Relaxed structures from a DFT study of Ga on Al's site next to Zr on Al's site in Al2O3 (R-3c)

They can include metastable forms and reference structures, such as a clean host or a free molecule. Learned potentials proposed many of the starting structures, and made any amorphous part.

A periodic cell (Al74GaO114Zr, charge +1), relaxed in r2SCAN:
190
Lattice="4.7594 10.9914 -4.332 7.1392 -9.6175 -4.332 -11.8986 -1.3739 -4.332" pbc="T T T"
O -0.738 -1.481 -11.909
O 1.651 0.115 -11.919
O -0.922 1.366 -11.923
Al 0.005 -0.002 -11.078
Al -0.024 -2.733 -10.583
Al -2.38 1.337 -10.603
Al 2.396 1.368 -10.602
O -3.837 -4.12 -9.751
O 0.752 1.236 -9.758
O 5.491 1.263 -9.751
O -1.584 2.801 -9.765
O 3.112 2.857 -9.756
O -3.922 4.092 -9.765
O -1.635 5.472 -9.765
O -1.651 -5.382 -9.744
O 0.91 -4.117 -9.741
O -1.658 -2.859 -9.742
O 3.095 -2.85 -9.723
O -4.034 -1.267 -9.744
O 0.724 -1.266 -9.743
O 5.495 -1.253 -9.742
O -1.457 -0.008 -9.741
O 3.306 0 -9.748
O -4.036 1.253 -9.749
O 0.932 4.122 -9.749
Al -4.749 -5.491 -8.922
Al -0.008 -5.495 -8.898
Al -2.386 -1.381 -8.901
Al 2.374 -1.363 -8.898
Al 7.143 -1.368 -8.898
Al -4.849 2.691 -8.927
Al 0.093 2.699 -8.927
Al 4.757 2.743 -8.914
Al -2.385 6.975 -8.927
Al -4.743 -8.262 -8.438
Al -2.375 -4.122 -8.42
Al 2.378 -4.111 -8.403
Al -4.764 -0.016 -8.422
Al -0.006 -0.017 -8.421
Al 4.76 -0.002 -8.423
Al 9.515 -0.005 -8.42
Al 2.395 4.126 -8.422
Al -4.772 8.254 -8.422
Zr -2.38 4.122 -8.284
O -0.92 -9.61 -7.585
O -3.103 -8.358 -7.586
O -5.422 -6.754 -7.6
O -0.725 -6.756 -7.581
O -3.288 -5.491 -7.58
O 1.465 -5.496 -7.587
O -5.483 -4.229 -7.591
O -0.726 -4.233 -7.579
O 4.032 -4.236 -7.586
O -3.109 -2.646 -7.577
O 1.646 -2.635 -7.573
O 6.406 -2.643 -7.587
O -5.685 -1.375 -7.587
O -0.925 -1.379 -7.574
O 3.836 -1.372 -7.583
O 8.595 -1.377 -7.579
O -3.113 -0.137 -7.574
O 1.645 -0.117 -7.58
O 6.409 -0.117 -7.581
O -5.535 1.464 -7.591
O -0.726 1.494 -7.582
O 4.035 1.479 -7.585
O 8.786 1.47 -7.58
O 1.498 2.719 -7.591
O 6.211 2.743 -7.586
O 8.759 3.95 -7.6
O -5.483 4.002 -7.582
O 4.032 4.008 -7.587
O -7.872 5.612 -7.574
O 1.674 5.616 -7.574
O -5.702 6.886 -7.574
O -0.932 6.868 -7.582
O -3.105 8.182 -7.591
O -3.387 2.581 -7.548
O -0.543 4.02 -7.548
O -3.211 5.764 -7.548
Ga -7.14 -6.87 -6.855
Al -2.372 -6.874 -6.745
Al 2.378 -6.874 -6.745
Al 0 -2.751 -6.735
Al -4.761 -2.742 -6.746
Al 4.756 -2.745 -6.745
Al 9.516 -2.748 -6.735
Al -2.364 1.295 -6.696
Al -7.166 1.369 -6.741
Al 2.396 1.354 -6.741
Al 7.131 1.368 -6.745
Al -4.837 5.521 -6.696
Al 0.059 5.549 -6.696
Al 4.754 5.492 -6.746
Al -2.372 9.642 -6.741
Al 2.384 -9.62 -6.255
Al -4.729 -5.477 -6.271
Al -0.001 -5.495 -6.256
Al 4.759 -5.496 -6.254
Al -7.143 -1.357 -6.27
Al -2.382 -1.402 -6.251
Al 2.375 -1.377 -6.255
Al 7.139 -1.374 -6.256
Al 4.745 2.736 -6.27
Al -9.52 2.753 -6.255
Al 2.403 6.882 -6.251
Al 7.107 6.887 -6.271
Al -4.793 2.712 -6.232
Al 0.047 2.737 -6.232
Al -2.395 6.916 -6.232
O 3.106 -8.135 -5.426
O 0.92 -6.871 -5.421
O 5.679 -6.868 -5.412
O -1.647 -5.608 -5.412
O 3.11 -5.607 -5.412
O 7.87 -5.608 -5.426
O -8.796 -4.001 -5.417
O -4.025 -4.005 -5.409
O 0.726 -4.01 -5.419
O 5.487 -4.013 -5.412
O -1.456 -2.754 -5.41
O -6.207 -2.714 -5.426
O 3.3 -2.745 -5.426
O -8.791 -1.481 -5.424
O -4.026 -1.488 -5.411
O 0.726 -1.486 -5.412
O 5.487 -1.484 -5.421
O -6.414 0.115 -5.416
O -1.65 0.099 -5.409
O 3.107 0.108 -5.419
O -8.6 1.376 -5.419
O -3.84 1.358 -5.391
O 0.926 1.363 -5.41
O 5.677 1.371 -5.424
O -6.422 2.638 -5.41
O -1.651 2.649 -5.449
O 3.106 2.632 -5.416
O -4.02 4.226 -5.449
O 0.743 4.239 -5.391
O 5.453 4.226 -5.426
O -1.47 5.489 -5.449
O 3.301 5.501 -5.411
O 0.738 6.765 -5.409
O 5.48 6.761 -5.409
O 3.112 8.36 -5.41
O 0.923 9.616 -5.412
Al 4.757 -8.256 -4.59
Al -2.372 -4.124 -4.569
Al 2.37 -4.115 -4.59
Al -9.514 0.001 -4.582
Al -4.767 -0.011 -4.566
Al 0.002 -0.007 -4.566
Al 4.755 0.004 -4.582
Al -2.38 4.122 -4.564
Al 2.392 4.121 -4.566
Al 4.756 8.252 -4.569
Al 2.355 -6.876 -4.106
Al -4.743 -2.744 -4.089
Al -0.003 -2.743 -4.088
Al 4.765 -2.724 -4.106
Al -7.139 1.376 -4.091
Al -2.389 1.368 -4.071
Al 2.376 1.373 -4.091
Al 0.009 5.491 -4.071
Al 4.747 5.508 -4.089
O 1.643 -5.382 -3.259
O 3.8 -4.066 -3.268
O 4.029 -1.256 -3.254
O -5.491 1.26 -3.251
O -0.733 1.269 -3.255
O 4.022 1.261 -3.253
O -3.108 2.862 -3.254
O 1.653 2.858 -3.251
O -0.925 4.121 -3.254
O -0.915 -4.117 -3.245
O -3.104 -2.859 -3.242
O 1.639 -2.85 -3.248
O -5.482 -1.264 -3.248
O -0.731 -1.26 -3.247
O -3.301 -0.005 -3.241
O 1.453 0.003 -3.249
O 3.835 4.128 -3.248
O 1.653 5.387 -3.241
Al -2.379 -1.372 -2.403
Al 2.378 -1.365 -2.413
Al 0.004 2.749 -2.413
Al -0.001 -0.001 -1.924
O 0.919 -1.37 -1.08
O -1.651 -0.113 -1.087
O 0.73 1.485 -1.089

A periodic cell (Al74GaO114Zr, charge -1), relaxed in r2SCAN:
190
Lattice="4.7594 10.9914 -4.332 7.1392 -9.6175 -4.332 -11.8986 -1.3739 -4.332" pbc="T T T"
O -0.898 1.279 -12.011
O -0.733 -1.502 -11.918
O 1.668 0.101 -11.919
Al 0.024 -0.018 -11.083
Zr -2.38 4.122 -10.703
Al -0.007 -2.752 -10.587
Al -2.375 1.229 -10.638
Al 2.396 1.36 -10.59
O -1.406 2.507 -9.9
O -4.266 4.086 -9.9
O -3.819 -4.13 -9.767
O -1.441 -0.086 -9.762
O 3.118 2.854 -9.757
O -1.638 -5.389 -9.747
O 0.919 -4.12 -9.739
O -1.648 -2.872 -9.744
O 3.101 -2.846 -9.71
O -4.037 -1.278 -9.739
O 0.741 -1.286 -9.749
O 5.49 -1.258 -9.738
O 3.314 -0.004 -9.744
O -4.034 1.239 -9.74
O 0.786 1.206 -9.733
O 5.49 1.261 -9.745
O 0.943 4.131 -9.74
Al -4.747 -5.495 -8.923
Al 0.004 -5.496 -8.899
Al -2.384 -1.397 -8.898
Al 2.38 -1.369 -8.896
Al 7.136 -1.377 -8.899
Al -4.82 2.732 -8.896
Al 0.044 2.703 -8.896
Al 4.757 2.747 -8.907
Al -2.363 6.93 -8.896
Al -4.756 -8.254 -8.415
Al -2.357 -4.115 -8.43
Al 2.383 -4.114 -8.412
Al -4.755 0.004 -8.424
Al 0 -0.017 -8.428
Al 4.759 -0.004 -8.422
Al 9.513 -0.024 -8.43
Al 2.373 4.124 -8.424
Al -4.759 8.237 -8.424
Ga -2.38 4.122 -8.184
O -5.419 -4.165 -7.679
O -0.914 -9.614 -7.581
O -3.098 -8.369 -7.581
O -0.721 -6.759 -7.58
O -5.349 -6.722 -7.603
O -3.231 -5.474 -7.579
O 1.465 -5.496 -7.578
O -0.716 -4.23 -7.583
O 4.031 -4.235 -7.573
O -3.093 -2.631 -7.586
O 1.649 -2.635 -7.574
O 6.406 -2.643 -7.578
O -5.682 -1.354 -7.587
O -0.915 -1.382 -7.575
O 3.839 -1.369 -7.58
O 8.592 -1.388 -7.583
O -3.103 -0.125 -7.579
O 1.652 -0.123 -7.574
O 6.405 -0.119 -7.58
O 8.773 1.413 -7.579
O -5.53 1.468 -7.586
O -0.716 1.462 -7.557
O 4.029 1.476 -7.581
O 1.493 2.721 -7.586
O 6.199 2.745 -7.581
O 8.751 3.87 -7.603
O -5.516 4.01 -7.557
O 4.013 4 -7.587
O -7.879 5.604 -7.575
O 1.659 5.619 -7.579
O -5.696 6.871 -7.579
O -0.909 6.893 -7.557
O -3.104 8.176 -7.586
O -3.391 2.64 -7.501
O -0.592 3.987 -7.501
O -3.157 5.738 -7.501
Al -4.756 -2.718 -6.751
Al 4.731 5.484 -6.751
Al -2.362 -6.885 -6.738
Al 2.379 -6.878 -6.733
Al 9.516 -2.755 -6.739
Al 0.007 -2.747 -6.739
Al 4.752 -2.744 -6.733
Al -2.373 1.342 -6.72
Al -7.154 1.376 -6.739
Al 2.385 1.36 -6.739
Al 7.117 1.366 -6.738
Al -4.791 5.505 -6.72
Al 0.023 5.517 -6.72
Al -2.371 9.629 -6.739
Al 2.379 -9.623 -6.256
Al 0.007 -5.493 -6.253
Al -4.637 -5.419 -6.306
Al -7.136 -1.352 -6.258
Al -2.373 -1.378 -6.255
Al 2.375 -1.372 -6.256
Al 7.138 -1.382 -6.253
Al 4.739 2.74 -6.258
Al -9.515 2.75 -6.256
Al 2.379 6.877 -6.255
Al 7.011 6.937 -6.306
Al 4.759 -5.496 -6.24
Al -4.772 2.73 -6.232
Al 0.021 2.746 -6.232
Al -2.39 6.888 -6.232
O -6.228 -5.219 -5.568
O 3.102 -8.146 -5.434
O 0.919 -6.882 -5.429
O 5.685 -6.866 -5.41
O -1.635 -5.605 -5.407
O 3.11 -5.613 -5.41
O 7.882 -5.606 -5.434
O -8.809 -3.997 -5.408
O -3.965 -3.953 -5.43
O 0.726 -3.99 -5.435
O 5.483 -4.009 -5.41
O -6.198 -2.671 -5.401
O -1.449 -2.739 -5.412
O 3.293 -2.736 -5.434
O -8.79 -1.474 -5.425
O -4.017 -1.463 -5.417
O 0.726 -1.472 -5.415
O 5.479 -1.477 -5.429
O -6.414 0.125 -5.412
O -1.651 0.108 -5.407
O 3.107 0.11 -5.413
O -8.597 1.376 -5.413
O -3.846 1.361 -5.378
O 0.924 1.369 -5.406
O 5.671 1.368 -5.425
O -6.416 2.636 -5.406
O -1.652 2.636 -5.409
O 3.098 2.627 -5.412
O -4.03 4.234 -5.409
O 0.744 4.233 -5.378
O 5.411 4.212 -5.401
O -1.457 5.495 -5.409
O 3.275 5.496 -5.417
O 0.731 6.759 -5.407
O 5.405 6.786 -5.43
O 3.096 8.358 -5.412
O 0.911 9.608 -5.415
Al 4.754 -8.255 -4.591
Al -2.359 -4.114 -4.566
Al 2.372 -4.111 -4.591
Al -9.518 -0.001 -4.575
Al -4.764 -0.002 -4.564
Al -0.002 0.003 -4.567
Al 4.759 0.002 -4.575
Al -2.38 4.122 -4.558
Al 2.383 4.119 -4.564
Al 4.741 8.258 -4.566
Al 2.368 -6.868 -4.083
Al -4.745 -2.739 -4.096
Al -0.018 -2.731 -4.098
Al 4.766 -2.74 -4.083
Al -7.136 1.375 -4.09
Al -2.389 1.373 -4.08
Al 2.376 1.376 -4.09
Al 0.004 5.488 -4.08
Al 4.744 5.503 -4.096
O 1.556 -5.359 -3.347
O -0.935 -4.111 -3.254
O 3.735 -4.019 -3.271
O -0.739 -1.252 -3.251
O -3.106 -2.849 -3.243
O 1.596 -2.809 -3.247
O -5.48 -1.256 -3.242
O 4.037 -1.246 -3.249
O -3.303 -0.002 -3.242
O 1.454 0.007 -3.248
O -5.494 1.261 -3.248
O -0.733 1.269 -3.246
O 4.022 1.268 -3.249
O -3.108 2.86 -3.241
O 1.654 2.855 -3.248
O -0.924 4.122 -3.241
O 3.827 4.126 -3.242
O 1.652 5.384 -3.242
Al -2.385 -1.368 -2.407
Al 2.383 -1.351 -2.406
Al 0.007 2.752 -2.401
Al -0.007 0.005 -1.921
O 0.911 -1.361 -1.075
O -1.667 -0.124 -1.103
O 0.74 1.489 -1.097
